Calculated properties

Task: estimate the r2SCAN result for the (10-17) facet of NaInSe2 (space group R-3m).
Answer: surface energy 0.3 J/m2